{"formula": "NaNO2", "sg": "Imm2", "case": "(110) surface, 15.2 Å film", "xc": "HSE06@PBE", "E_vac − E_VBM [eV]": 7.0}
{"formula": "CsRbSnIBr5", "sg": "Imm2, no. 44", "xc": "HSE06 hybrid DFT", "calculated band gap Eg [eV]": 1.8}
{"formula": "zinc-blende GeC", "sg": "F-43m", "xc": "DFT-LDA", "calculated band gap Eg [eV]": 1.6}
{"formula": "B1 zirconium carbide", "case": "P_C, on 1 of 16 sublattice sites", "xc": "DFT (PBEsol)", "a-axis length [angstrom]": 4.707, "average nearest-neighbor distance at the 6-coordinate dopant site [angstrom]": 2.464, "ΔV_atom/V_atom [%]": 2.498}
{"formula": "boron nitride (BN)", "sg": "P-6m2, no. 187", "case": "isolated sheet, 2 layers thick", "xc": "optB88-vdW", "remark": "doubtful", "CBM depth below vacuum [eV]": 1.7, "experiment": "BN (cubic, F-43m): electron affinity -0.3 eV"}
{"formula": "Rh2O3", "sg": "R-3c", "xc": "DFT (PBE)", "V/N [Å3/atom]": 11}
{"formula": "silica (SiO2)", "sg": "I4/mcm, no. 140", "case": "Sb_Si, on 1 of 8 sublattice sites", "xc": "RPBE+D3", "net magnetic moment of the simulation cell (spin only) [μ_B]": 1, "maximum site-projected spin moment [μ_B]": 0.247}
{"formula": "Al6P3As2Sb", "sg": "C2, no. 5", "case": "(100) facet, film 6.0 angstroms in thickness", "xc": "SevenNet-0 (machine-learned potential)", "surface energy γ [J/m^2]": 0.7}